Simulation summary

According to r²SCAN+rVV10, Ruddlesden-Popper-type Ba₂TiO₄ ((001) film at +2% biaxial strain, space group Cmcm) (remark: not checked against measurements) has an effective coordination number of Ti of 5.2, a largest displacement of Ti from its ideal site of 0.10 Å and a largest displacement of O from its ideal site of 0.11 Å.